- Ti-doped polar orthorhombic Hf<sub>0.5</sub>Zr<sub>0.5</sub>O<sub>2</sub> (Pca2₁) with Ti on 9.38% of cation sites, fully relaxed, single Zr<sub>15</sub>Hf<sub>14</sub>Ti<sub>3</sub>O<sub>64</sub> SQS: r2SCAN+rVV10 (remark: not checked against measurements) ε<sub>∞</sub> (mean) 5.07
- dual cation-doped m-Hf<sub>0.5</sub>Zr<sub>0.5</sub>O<sub>2</sub> (P21/c) with La on 3.12% and Ga on 3.12% of cation sites and charge-compensating vacancies on 1.56% of O sites, fully relaxed, single Hf<sub>15</sub>Zr<sub>15</sub>LaGaO<sub>63</sub> SQS: r2SCAN (remark: not checked against measurements) ε<sub>∞</sub> (mean) 4.67
- tetragonal (P42/nmc) HfO2 with Al on 6.25% of the cation sites and compensating vacancies on 1.56% of the O sites, clamped to the polar phase's (111) plane at +1% biaxial strain, in its own lowest orientation, one quasi-random Hf30Al2O63 cell: r2SCAN+rVV10 (remark: not checked against measurements; the tetragonal cell is distorted, and is tetragonal only on average) ε<sub>∞</sub> (mean) 4.61
- polar orthorhombic Hf<sub>0.5</sub>Zr<sub>0.5</sub>O<sub>2</sub> whose cation sites are 6.25% Y and 3.12% Ce, with 1.56% of the O sites vacant to compensate, fully relaxed, single Zr<sub>15</sub>Hf<sub>14</sub>Y<sub>2</sub>CeO<sub>63</sub> SQS: r2SCAN+rVV10 (remark: not checked against measurements) ε<sub>∞</sub> (mean) 4.90
- ZrO<sub>2</sub>:Bi (Pca2₁, 18.8% cation-site substitution, 4.69% of O sites vacant for charge balance), fully relaxed, single Zr<sub>26</sub>Bi<sub>6</sub>O<sub>61</sub> SQS: r2SCAN+rVV10 (remark: not checked against measurements; a more distorted form of the stress-free polar phase is lower) ε<sub>∞</sub> (mean) 5.29
- tetragonal (P42/nmc) ZrO2 with Ce on 3.12% of the cation sites, stress-free, one quasi-random Zr31CeO64 cell: r2SCAN (remark: not checked against measurements) ε<sub>∞</sub> (mean) 5.14
- dual cation-doped m-Hf<sub>0.5</sub>Zr<sub>0.5</sub>O<sub>2</sub> (P21/c) with La on 6.25% and Ce on 3.12% of cation sites and charge-compensating vacancies on 1.56% of O sites, fully relaxed, single Zr<sub>15</sub>Hf<sub>14</sub>La<sub>2</sub>CeO<sub>63</sub> SQS: r2SCAN+rVV10 (remark: not checked against measurements) ε<sub>∞</sub> (mean) 4.81
- tetragonal (P42/nmc) ZrO2 with N on 3.12% of the anion sites and compensating vacancies on 1.56% of the O sites, clamped to the polar phase's (111) plane at -2% biaxial strain, in its own lowest orientation, Zr32O61N2 cell: r2SCAN (remark: not checked against measurements; the tetragonal cell is distorted, and is tetragonal only on average) ε<sub>∞</sub> (mean) 5.16
- tetragonal (P42/nmc) HfO2 with Nd on 6.25% of the cation sites and compensating vacancies on 1.56% of the O sites, stress-free, one quasi-random Hf30Nd2O63 cell: PBEsol (remark: not checked against measurements; the tetragonal cell is distorted, and is tetragonal only on average) ε<sub>∞</sub> (mean) 5.12
- m-HfO<sub>2</sub> (P21/c) with Ce on 6.25% of cation sites, layered dopant ordering in contiguous cation planes normal to the polar-phase c axis, variable-cell relaxation to zero stress, Hf<sub>30</sub>Ce<sub>2</sub>O<sub>64</sub> supercell: r2SCAN+rVV10 (remark: not checked against measurements) ε<sub>∞</sub> (mean) 4.72
- dual cation-doped m-ZrO<sub>2</sub> (P21/c) with Al on 6.25% and Gd on 6.25% of cation sites and charge-compensating vacancies on 3.12% of O sites, fully relaxed, single Zr<sub>28</sub>Al<sub>2</sub>Gd<sub>2</sub>O<sub>62</sub> SQS: LDA (remark: not checked against measurements) ε<sub>∞</sub> (mean) 5.10
- dual cation-doped m-HfO<sub>2</sub> (P21/c) with Y on 12.5% and Ti on 6.25% of cation sites and charge-compensating vacancies on 3.12% of O sites, fully relaxed, single Hf<sub>26</sub>Y<sub>4</sub>Ti<sub>2</sub>O<sub>62</sub> SQS: LDA (remark: not checked against measurements) ε<sub>∞</sub> (mean) 4.94
- monoclinic (P21/c) Hf0.75Zr0.25O2, stress-free, one quasi-random Hf24Zr8O64 cell: PBEsol (remark: not checked against measurements) ε<sub>∞</sub> (mean) 5.04
- P21/c HfO<sub>2</sub> with 3.12% of the cations replaced by Te, fully relaxed, single Hf<sub>31</sub>TeO<sub>64</sub> SQS: PBEsol (remark: not checked against measurements) ε<sub>∞</sub> (mean) 5.03
- Ce-doped polar orthorhombic Hf<sub>0.25</sub>Zr<sub>0.75</sub>O<sub>2</sub> (Pca2₁) with Ce on 6.25% of cation sites, fully relaxed, single Zr<sub>23</sub>Hf<sub>7</sub>Ce<sub>2</sub>O<sub>64</sub> SQS: PBEsol (remark: not checked against measurements) ε<sub>∞</sub> (mean) 5.59
- polar orthorhombic HfO<sub>2</sub> whose cation sites are 6.25% La and 3.12% Si, with 1.56% of the O sites vacant to compensate, fully relaxed, single Hf<sub>29</sub>La<sub>2</sub>SiO<sub>63</sub> SQS: HSE06 (remark: not checked against measurements; a more distorted form of the stress-free polar phase is lower) ε<sub>∞</sub> (mean) 4.32
- P42/nmc-phase ZrO<sub>2</sub> whose cation sites are 3.12% Mg and whose O sites are 1.56% vacant, the vacancies compensating the dopant, -3% biaxial strain relative to the polar phase's (001) plane, lowest-energy orientation for this phase, one Zr<sub>31</sub>MgO<sub>63</sub> SQS cell: PBEsol (remark: not checked against measurements) ε<sub>∞</sub> (mean) 5.50
- HfO<sub>2</sub>, tetragonal, S.G. P42/nmc, 6.25% of cation sites occupied by Ce, fully relaxed, single Hf<sub>30</sub>Ce<sub>2</sub>O<sub>64</sub> SQS: r2SCAN+rVV10 (remark: not checked against measurements) ε<sub>∞</sub> (mean) 4.92
- m-ZrO<sub>2</sub> (P21/c) with 12.5 cat.% Ce clustered on adjacent cation sites, variable-cell relaxation to zero stress, Zr<sub>28</sub>Ce<sub>4</sub>O<sub>64</sub> supercell: PBEsol (remark: not checked against measurements) ε<sub>∞</sub> (mean) 5.56
- polar orthorhombic (Pca21) ZrO2 with Y on 3.12% of the cation sites and Nb on 3.12% of the cation sites, stress-free, one quasi-random Zr30YNbO64 cell: r2SCAN+rVV10 (remark: not checked against measurements) ε<sub>∞</sub> (mean) 5.08
- ZrO<sub>2</sub>:Nd (Pca2₁, 6.25% cation-site substitution, 1.56% of O sites vacant for charge balance), fully relaxed, single Zr<sub>30</sub>Nd<sub>2</sub>O<sub>63</sub> SQS: r2SCAN+rVV10 (remark: not checked against measurements) ε<sub>∞</sub> (mean) 5.00
- Mo-substituted orthorhombic Pca2_1 HfO<sub>2</sub> (Mo on 6.25% of cation sites) compensated by vacancies on 3.12% of cation sites, fully relaxed, single Hf<sub>29</sub>Mo<sub>2</sub>O<sub>64</sub> SQS: HSE06 (remark: not checked against measurements) ε<sub>∞</sub> (mean) 4.53
- P42/nmc-phase HfO<sub>2</sub> whose cation sites are 3.12% Ca and whose O sites are 1.56% vacant, the vacancies compensating the dopant, +1% biaxial strain relative to the polar phase's (111) plane, lowest-energy orientation for this phase, one Hf<sub>31</sub>CaO<sub>63</sub> SQS cell: LDA (remark: not checked against measurements; the tetragonal cell is distorted, and is tetragonal only on average) ε<sub>∞</sub> (mean) 5.09
- tetragonal (P42/nmc) ZrO2 with La on 12.5% of the cation sites and compensating vacancies on 3.12% of the O sites, with the dopants clustered on neighbouring sites, variable-cell relaxation to zero stress, Zr<sub>28</sub>La<sub>4</sub>O<sub>62</sub> supercell: HSE06 (remark: not checked against measurements; the tetragonal cell is distorted, and is tetragonal only on average) ε<sub>∞</sub> (mean) 4.59
- monoclinic (P21/c) ZrO2 with Al on 3.12% of the cation sites and Ta on 3.12% of the cation sites, stress-free, one quasi-random Zr30AlTaO64 cell: PBEsol (remark: not checked against measurements) ε<sub>∞</sub> (mean) 5.29
- Lu/Ta co-doped tetragonal ZrO<sub>2</sub> (P42/nmc) with 12.5% Lu and 12.5% Ta on the cation sites, fully relaxed, single Zr<sub>24</sub>Lu<sub>4</sub>Ta<sub>4</sub>O<sub>64</sub> SQS: PBEsol (remark: not checked against measurements) ε<sub>∞</sub> (mean) 5.50
- ZrO<sub>2</sub>:Fe (Pca2₁, 12.5% cation-site substitution, 3.12% of O sites vacant for charge balance), fully relaxed, single Zr<sub>28</sub>Fe<sub>4</sub>O<sub>62</sub> SQS: HSE06 (remark: not checked against measurements; the polar phase is strongly distorted) ε<sub>∞</sub> (mean) 4.69
- Gd/Ta co-doped tetragonal ZrO<sub>2</sub> (P42/nmc) with 12.5% Gd and 12.5% Ta on the cation sites, fully relaxed, single Zr<sub>24</sub>Gd<sub>4</sub>Ta<sub>4</sub>O<sub>64</sub> SQS: r2SCAN (remark: not checked against measurements) ε<sub>∞</sub> (mean) 5.01
- 12.5 cat.% La + 6.25 cat.% Ge co-doped tetragonal HfO<sub>2</sub> (P42/nmc) with compensating O vacancies on 3.12% of O sites, fully relaxed, single Hf<sub>26</sub>La<sub>4</sub>Ge<sub>2</sub>O<sub>62</sub> SQS: r2SCAN+rVV10 (remark: not checked against measurements; the tetragonal cell is distorted, and is tetragonal only on average) ε<sub>∞</sub> (mean) 4.63
- P42/nmc-phase ZrO<sub>2</sub> whose cation sites are 3.12% Ca and whose O sites are 1.56% vacant, the vacancies compensating the dopant, 0% biaxial strain relative to the polar phase's (111) plane, lowest-energy orientation for this phase, one Zr<sub>31</sub>CaO<sub>63</sub> SQS cell: r2SCAN (remark: not checked against measurements) ε<sub>∞</sub> (mean) 5.01
- tetragonal (P42/nmc) HfO2 with Sc on 3.12% of the cation sites and H on 1.56% of the anion sites, stress-free, one quasi-random Hf31ScO63H cell: r2SCAN (remark: not checked against measurements) ε<sub>∞</sub> (mean) 4.74
- monoclinic Hf<sub>0.5</sub>Zr<sub>0.5</sub>O<sub>2</sub>, space group P21/c, doped with manganese (9.38% of cation sites) and containing 4.69% compensating oxygen vacancies, fully relaxed, single Zr<sub>15</sub>Hf<sub>14</sub>Mn<sub>3</sub>O<sub>61</sub> SQS: r2SCAN+rVV10 (remark: not checked against measurements) ε<sub>∞</sub> (mean) 4.67